| Formula | Symmetry | System | Theory | Remark | Result |
|---|---|---|---|---|---|
| Hf2TaC | P21/m | - | DFT-r2SCAN | - | E_f -0.51 eV atom⁻¹ |
| MgNiAl₅ | Pmmn | - | DFT-r2SCAN | - | average volume per atom 16.1 A^3/atom |
| GeBi | P3̄m1 | - | r2SCAN+rVV10 | - | total magnetic moment per atom 0.00 μ_B/atom |
| CrRuSbO₇ | P1̄ | - | r2SCAN+U+rVV10 | - | average volume per atom 10.5 A^3/atom |
| BaMoAgP₃ | C222₁ | - | DFT-r2SCAN | - | D_calc 4.92 g/cm³; E_compound − E_competing phases 232 meV atom⁻¹; E_coh 3.95 eV atom⁻¹; electronic density of states at the Fermi level N(E_F) 0.14 per eV per atom |
| BeMoN₂ | R3m | - | DFT-HSE06 | - | calculated VBM–CBM gap 1.75 eV |
| ThMnSiN | P4/nmm | (001) slab | DFT-r2SCAN | - | surface energy per unit area 1.25 J/m^2 |
| NiTi₂NbN₅ | Cm | - | DFT-r2SCAN | - | D_calc 5.53 g/cm³; E_compound − E_competing phases 118 meV atom⁻¹; E_coh 6.02 eV atom⁻¹ |
| Be2Sc2CO3 | P21 | (001) surface | DFT-r2SCAN | may be polar | surface energy per unit area 1.40 J/m^2 |
| K2TlInO4 | R-3m | - | DFT-r2SCAN | - | total magnetic moment per atom 0.00 μ_B/atom |
| VF₃ | R3̄c | - | r2SCAN+U+rVV10 | the magnetic order is undecided | total magnetic moment per atom 0.50 μ_B/atom |
| In₂GeTe | I4̄2d | - | r2SCAN+rVV10 | - | average volume per atom 32.2 A^3/atom |
| NbNiC | P4/mmm | - | DFT-PBEsol | - | D_calc 8.16 g/cm³; E_compound − E_competing phases 67 meV atom⁻¹; electronic density of states at the Fermi level N(E_F) 0.81 per eV per atom |
| BiFeO₄ | I4₁md | - | DFT-r2SCAN | - | shear modulus μ 72 GPa; E 188 GPa |
| BaSe₃ | P4̄2₁m | - | DFT-r2SCAN | - | total magnetic moment per atom 0.00 μ_B/atom |
| Sr3V2O8 | R-3m | - | DFT-r2SCAN | - | E_f -3.12 eV atom⁻¹ |
| Sr₃Al₅P | Pmmn | - | DFT-r2SCAN | - | D_calc 3.06 g/cm³; E_compound − E_competing phases 38 meV atom⁻¹; E_coh 3.48 eV atom⁻¹; electronic density of states at the Fermi level N(E_F) 0.25 per eV per atom |
| YScHfO5 | I4/mmm | - | DFT-r2SCAN | - | E_f -3.77 eV atom⁻¹ |
| Sr₃IrO₅ | P1̄ | - | DFT-r2SCAN | the magnetic order is undecided | maximum on-site magnetic moment 0.59 μB; magnetization 0.06 T; unsigned degree of spin polarisation at E_F 91 %; E(lowest non-FM order) − E(FM) 1 meV per magnetic atom |
| Rh₅As₂ | P6₃/mmc | - | r2SCAN+rVV10 | - | total magnetic moment per atom 0.00 μ_B/atom |
| Na₂RuF₆ | P4₂/mnm | - | DFT-r2SCAN | - | D_calc 3.49 g/cm³; E_compound − E_competing phases -59 meV atom⁻¹; E_coh 4.05 eV atom⁻¹ |
| LaMnRhO4 | P-1 | - | r2SCAN+U | - | average volume per atom 12.0 A^3/atom |
| Li₂CdSiTe₄ | I4̄2m | - | evGW0 | - | calculated VBM–CBM gap 2.78 eV |
| OsTcTe4 | P21/c | u: 4.2, j: 0.1, double counting: fixed, kelvin: 600 | PBEsol+DMFT at 600 K with U = 4.2 eV, J = 0.1 eV and a fixed double counting, paramagnetic | - | energy gap from paramagnetic DMFT 0.0 eV; DMFT mass renormalization 1.40; DMFT electronic specific heat coefficient per formula unit 29.7 mJ/(mol K²); maximum persistent local moment μ_loc (one Cartesian component, paramagnetic DMFT) 0.50 μB; largest unscreened (instantaneous) local moment along one axis within DMFT 1.60 μB |